With r²SCAN-D4//ωB97X-D3(BJ), we obtain for the gas-phase dissociative ionization e⁻ + In(CF3)2 → In(CF3) + CF3⁺ + 2 e⁻ (remark: not checked against measurements) a thermochemical threshold at 0 K of 10.03 eV.
Calculations on a C atom (bonded to H, N and C) of intact adsorbed pyrrole on hydroxylated (-111) surface of monoclinic HfO2 with 2.3 terminal and 2.3 bridging OH groups per nm² (0.76 nm⁻² coverage) with r²SCAN+rVV10 yield a length of the C–H bond of 1.08 angstrom, a length of the C–N bond of 1.35 angstrom, a d_C-C of 1.39 angstrom and a z coordinate relative to the highest non-hydrogen atom of the slab without adsorbate of 1.6 angstrom.
With r²SCAN, we obtain for a Zn atom (bonded to 4 O; 3.69 Å from the defect) at an O vacancy (charge +2; the missing O was bonded to 1 Ga and 3 Zn; nearest metals Zn at 2.1 Å, Zn at 2.2 Å, Zn at 2.3 Å, Ga at 2.4 Å and Zn at 3.5 Å) in amorphous gallium-zinc oxide (1:5 Ga:Zn) (remark: such values missed their lab check; a learned potential made the glass; includes a lasting rearrangement of the glass) a ⁶⁷Zn quadrupole coupling C_Q (eQV_zz/h) of 20.1 MHz and an asymmetry parameter of the nuclear quadrupole interaction of 0.72.
With B2GP-PLYP-D3(BJ)//ωB97X-D3(BJ), we obtain for the gas-phase ion-pair formation e⁻ + MoO2(Me-amd) → MoO(Me-amd)⁺ + O⁻ + e⁻ (Me-amd: N,N'-dimethylacetamidinato) (remark: not checked against measurements) a thermochemical threshold at 0 K of 11.88 eV.
With r²SCAN ΔSCF on r²SCAN+rVV10 geometries, we obtain for a C atom (bonded to 3 C and Pt) of intact adsorbed Pt(MeCp)Me3 on clean Ir(111) (0.98 nm⁻² coverage) (remark: its lab check passed, but had no case like this) a binding energy of the C 1s photoemission line (zero at the Fermi level, calibrated using one measured line) of 284.53 eV.
Calculations on Hg_Si in α-quartz silicon dioxide (P3221) (total spin moment of 0 μB in the 0 charge state and 1 μB in the -1 charge state, with a metastable structure in the -1 charge state) with DD-r²SCAN yield a mass-weighted displacement ΔQ between charge states 0 and -1 of 11.29 amu^½ Å and a largest atomic displacement between the 0 and -1 charge states of 1.31 angstrom.
Calculations on WF6 adsorbed on a full inhibitor layer of acetic acid (bound by AcOH → C2H3O2* + ½ H2; 5.6 per nm²) on bare TiN(100) (1.78 nm² cell, gas at 10 Pa) with transition-state theory on r²SCAN+rVV10 (remark: not checked against measurements; its electronic state is in doubt; the adsorbed precursor is ionized, so this holds only at about one per cell; with estimated vibrations) yield a log₁₀ of the equilibrium fractional surface coverage of the undissociated molecule at 400 °C, reactions excluded of -4.6.
Calculations on Al on Sc's site in L12 Al3Sc (Pm-3m) with GGA-PBEsol (remark: not checked against measurements) yield an Ω_rel of 0.8 Å^3, a slope of the defect formation energy versus biaxial strain in the (001) plane (tensile positive) of -7 meV/% and a formation energy change per unit tensile strain under [100] uniaxial stress of -3 meV/%.
Calculations on the reaction Ti-O + NH3 → Ti-NH2 + H-O of one molecule with one Ti-O bond in TiO2 in the amorphous state (one bond selected for low ETS, r = 1.92 Å, CN(attacked Ti) = 5 O, CN(leaving O) = 3 Ti, θ(Ti–O–Ti) = 105° and 114° relative to the bond) with PBE0-D3(BJ) on r²SCAN+rVV10 geometries (remark: the same calculation in r2SCAN+rVV10 missed its lab check on reaction energies; a learned potential made the glass; other bonds change too; the search is unsure in glasses with a metal; the attacked bond doesn't fully break) yield a net reaction energy E_rxn (reference: molecule in vacuum and empty glass matrix, negative values favorable) of -0.04 eV.
With HSE06 on r²SCAN geometries, we obtain for an In atom (bonded to 5 O; to 6 O without the defect; 2.64 Å from the defect) at an O vacancy holding two H (charge +2; as one H on metal and a hydroxyl; the missing O was bonded to 2 In and 1 Zn; nearest metals In at 2.0 Å, In at 2.3 Å, Zn at 2.7 Å, Ga at 3.4 Å and Ga at 3.6 Å) in InGaZnO4 in the amorphous state (remark: such values missed their lab check, which had only other elements; a learned potential made the glass; the structure isn't a minimum in HSE06) a ¹¹⁵In quadrupolar coupling constant C_Q of 342 MHz.
Calculations on P_Sb in orthorhombic antimony triselenide (Pnma) (substitutional on Wyckoff letter c (multiplicity 4), selenium coordination number 6, mean neighbour distance 2.95 Å) with r²SCAN+rVV10 with HSE06 band edges (remark: a charge may not be stable) yield an E(0/+2) - E_VBM of 0.22 eV, an E_CBM - E(0/+2) of 1.19 eV, an E(-2/0) - E_VBM of 1.21 eV and an E_CBM - E(-2/0) of 0.20 eV.
Calculations on AlH(CH3)2(ads) → AlH(CH3)(ads) + CH3(ads) on RuAl(100) (Al termination, Ru precoverage 22.3 nm⁻²) (cell cross-section 1.07 nm^2) with harmonic transition-state theory on r²SCAN+rVV10//rev-vdW-DF2 (remark: the same calculation in rev-vdW-DF2 missed its lab check on clean surfaces' barriers; a bond is so stretched that an adsorbate may be little more than its pieces; the program warned about an electronic state; an adsorbed state may be short-lived; it may split as it lands; the barrier may be far too high, as the path may not begin at the reactant's lowest pose; the layer is metastable; may be too fast, as any rise to the separated fragments isn't counted; further bonds break past the saddle) yield a log10 of the forward rate coefficient in s⁻¹ at 200 °C of 9.1, a log10 of the forward rate coefficient in s⁻¹ at 300 °C of 9.7 and a log10 of the forward rate coefficient in s⁻¹ at 400 °C of 10.2.
Calculations on Ru_Si in cobalt monosilicide (P213) with r²SCAN + defect scattering theory (remark: not checked against measurements; only the initial slope, as a whole at.% may add far less; may not be converged with the cell's size; it's magnetic in only some functionals) yield a Δρ0/c in the dilute limit of 592 μΩ cm per at.%.
Calculations on rock-salt tin arsenide (Fm-3m) with r²SCAN + Boltzmann transport (remark: this method missed its lab check; the phonons aren't converged) yield an electron mean free path λ at 295 K, from the ρλ product and the phonon-limited resistivity of 10.2 nm and an electronic mean free path at 295 K, weighted by contribution to the current of 10.4 nm.
With r²SCAN-D4//PBE0-D3(BJ), we obtain for the gas-phase reaction TiCpCl3 → TiCl3 + Cp (remark: not checked against measurements) a ΔH_rxn at 298 K of 314.3 kJ/mol.
Calculations on the Σ17 (334)[1-10] symmetric tilt grain boundary in bcc W with r²SCAN + Landauer transport (remark: this method missed its lab check; may not be converged) yield a specific resistance of 1.33 fΩ m², a R̄ of 52.9 % and a G/A (Landauer) of 0.3970 ×10¹⁵ S/m².
Calculations on the gas-phase ion-pair formation e⁻ + WCl5(SMe) → WCl5⁻ + SMe⁺ + e⁻ with r²SCAN-D4//ωB97X-D3(BJ) (remark: not checked against measurements) yield a thermochemical threshold at 0 K of 7.58 eV.
Calculations on Al(CH3)I2_ads on molybdenum (110) with rev-vdW-DF2 (remark: this method missed its lab check on binding energies; a bond is so stretched that an adsorbate may be little more than its pieces; a pose with a barely broken bond is lower; some starts fell apart, so it may be short-lived) yield a harmonic-oscillator adsorption free energy at 10 Pa, 200 °C of -2.77 eV, a harmonic-oscillator adsorption free energy at 10 Pa, 300 °C of -2.50 eV and a harmonic-oscillator adsorption free energy at 10 Pa, 400 °C of -2.22 eV.
Calculations on the gas-phase dissociative electron attachment e⁻ + RhCp(SMe2) → RhCp⁻ + Me2S with r²SCAN-D4//ωB97X-D3(BJ) (remark: not checked against measurements; a ground state's spin is unsure) yield a thermochemical threshold at 0 K of 0.77 eV.
With r²SCAN, we obtain for an O atom (bonded to 2 Ga and 1 Zn; 2.79 Å from the defect) at interstitial H (charge +1; as a hydroxyl; nearest metals Zn at 2.2 Å, Ga at 2.5 Å, Ga at 2.8 Å, Zn at 2.8 Å and In at 3.0 Å) in amorphous In-Ga-Zn oxide (In:Ga:Zn = 3:1:2) (remark: not checked against measurements; a learned potential made the glass; without the cell's charged background, about 0.2 eV higher per unit of positive charge; with the core hole its sign may differ) an initial-state contribution to the O 1s binding energy shift from the average over O atoms in the defect-free film of -0.11 eV and an initial-state O 1s core-level binding energy shift relative to the same atom in the defect-free structure of -0.03 eV.
With r²SCAN, we obtain for a Ga atom (bonded to 5 O; 3.48 Å from the defect) at an O vacancy holding two H (charge +2; as one H on metal and a hydroxyl; the missing O was bonded to 3 Ga; nearest metals Ga at 1.8 Å, Ga at 1.9 Å, Ga at 2.4 Å, Ga at 3.1 Å and Ga at 3.5 Å) in Ga2O3 in the amorphous state (remark: not checked against measurements; a learned potential made the glass; without the cell's charged background, about 0.2 eV higher per unit of positive charge; with the core hole its sign may differ) an initial-state contribution to the Ga 1s binding energy shift from the average over Ga atoms in the defect-free film of -0.18 eV and an initial-state Ga 1s core-level binding energy shift relative to the same atom in the defect-free structure of -0.01 eV.
Calculations on an O atom (neighbours Ga at 1.85 Å (which has 4 O), Zn at 1.93 Å (4 O), Zn at 1.98 Å (5 O); 2.59 Å from the defect) at interstitial H (charge 0; as H on metal; nearest metals Zn at 1.7 Å, Ga at 2.3 Å, Ga at 2.6 Å, Ga at 2.9 Å and Ga at 3.0 Å) in a-In–Ga–Zn–O with cation ratio In:Ga:Zn = 1:2:1 with LAK on r²SCAN geometries (remark: a learned potential made the glass; this form is never the stable one in HSE06) yield a s-orbital spin population in the atom's PAW sphere of 0.003 electrons and a p component of the local spin magnetization in the PAW sphere of 0.080 electrons.
Calculations on HfCp2Cl2 adsorbed on hydroxylated α-Al2O3(0001), with 15.3 bridging OH per nm² (molecular adsorption, coverage 0.73 nm⁻²) with RPBE-D3//r²SCAN+rVV10 (remark: not checked against measurements) yield an adsorption energy (negative if bound) of -1.02 eV.
With ωB97X-D3(BJ), we obtain for the reactant complex of the gas-phase reaction Si(CH3)3(NHSi(CH3)3) + HOSiH2OSiH2OH → Si(CH3)3(OSiH2OSiH2OH) + Si(CH3)3(NH2) (singlet; second reactant: a molecular model of a pair of neighbouring silanols; surface modeled: silica) a distance between the Si and N atoms whose bond is broken in the reaction of 1.75 angstrom, a bond order (Mayer) of the Si–N bond broken on going from reactants to products of 0.99, a distance between the H and O atoms whose bond is broken in the reaction of 0.99 angstrom, a bond order (Mayer) of the H–O bond broken on going from reactants to products of 0.85, a Si–O separation for the bond created by the reaction of 3.65 angstrom and a Si-O Mayer bond order (bond formed by the reaction) of 0.00.
Calculations on the non-dissociated screw dislocation in silicon (Fd-3m) (Burgers vector 1/2⟨110⟩, line along ⟨110⟩, core structure: glide set, reconstructed with a double period, dipole array with cores 19 Å apart) with r²SCAN (remark: not checked against measurements) yield a minimum bond angle at the core of 92 degrees, a largest bond angle in the core of 126 degrees, a (ΔV/V_bulk)_min of the atomic Voronoi cells at the core of -3.7 % and a maximum change in atomic Voronoi volume relative to bulk at the dislocation core of 5.0 %.
With GGA-PBEsol, we obtain for bulk diffusion of F in fcc Al (remark: the same calculation in r2SCAN missed its lab check) a diffusion activation energy Q, including any defect formation of 0.64 eV.
Calculations on the removal of one surface atom as Cu(g) on Cu(110) + 5.6 Cl/nm² (adsorbed on the bare surface) (0.72 nm^2 surface supercell) with rev-vdW-DF2//r²SCAN+rVV10 (remark: not checked against measurements; an upper bound) yield an energy required for removal at the least strongly held site found, any ligands being taken from the surface of 4.08 eV.
Calculations on the etch step (*Si)SiF3 + HF(g) → *SiH + SiF4(g) (HF breaking the last Si-Si back bond; once the site has reacted with 2 HF) on Si0.5Ge0.5(100)(2×1) with one H per dimer atom (initial bond lengths of one Si at the site: Si–F 1.58, 1.59 and 1.59 Å, Si–Si 2.33 Å, 1.22 nm² surface cell) with ωB97M-V//r²SCAN+rVV10 (remark: not checked against measurements; one random arrangement of the alloy) yield a ΔE_ads before reaction (negative if bound) of -0.28 eV, an E_rxn, isolated reactants to isolated products of -1.50 eV, a reaction energy from the separated reactants to the adsorbed products, before desorption of -1.80 eV and an energy of the desorbed gaseous product relative to its adsorbed state of 0.30 eV.
With CCSD(T)//ωB97X-D3(BJ), we obtain for gaseous BBr (name: boron monobromide) an IP_vert of 9.92 eV and an adiabatic ionization potential of 9.72 eV.
Calculations on an In atom (bonded to 5 O; 3.70 Å from the defect) at an O vacancy holding two H (charge 0; as two H on metals; the missing O was bonded to 1 In, 1 Ga and 2 Zn; nearest metals In at 1.9 Å, Ga at 2.0 Å, Zn at 2.1 Å, Zn at 2.2 Å and Zn at 3.6 Å) in a-In–Ga–Zn–O with cation ratio In:Ga:Zn = 2:1:1 with r²SCAN (remark: such values missed their lab check, which had only other elements; a learned potential made the glass) yield a ¹¹⁵In quadrupolar coupling constant C_Q of -252 MHz and an asymmetry parameter of the nuclear quadrupole interaction of 0.71.
With r²SCAN+rVV10, we obtain for the etch step CH3Cl(g) → CH3 (on 3 Ru) + Cl (on 3 Ru) (CH3Cl breaking its C-Cl bond) on clean Ru(0001) (1.01 nm^2 surface supercell) (remark: not checked against measurements) a ΔE_ads before reaction (negative if bound) of -0.79 eV and an E(product) − E(separated reactants) of -2.89 eV.
With GGA-PBEsol, we obtain for (Zn, Sn)-codoped w-GaN with Zn on 12.5% and Sn on 12.5% of cation sites (zero stress, single Ga36Zn6Sn6N48 SQS, monodomain state) (remark: not checked against measurements; the gap is narrow, which makes responses unsure) a piezoelectric stress constant e33 of 0.88 C/m², a piezoelectric stress constant e31 of -0.48 C/m², a piezoelectric stress constant e15 of -0.32 C/m² and an e31,eff of a substrate-clamped thin film of -0.73 C/m².